DFT results

interstitial H near the interface of amorphous ZrO2 on amorphous Al2O3, 1.6 Å into the amorphous ZrO2 from interface 2, bonded to 1 O at charge +1, bonded to 2 Zr at charge -1 | r2SCAN (remark: one site in one model; a metastable level in HSE06; the H stays a proton, with its electrons on the stack's own atoms; its depth differs with its charge; the same calculation in HSE06 missed its lab check) | transition level above valence band of amorphous ZrO2 (0/-1): 1.49 eV
O-deficient site (V_O) with added N close to the a-ZrO$_2$/a-SiO$_2$ interface, 1.2 Å into the amorphous ZrO2 from interface 1 | HSE06 (remark: one site in one model; a metastable level; the defect moves or rebonds away from this site; includes a wider rearrangement of the stack; this method missed its lab check) | transition level above valence band of amorphous ZrO2 (+2/+1): 2.52 eV | transition level above valence band of amorphous ZrO2 (+1/0): 2.31 eV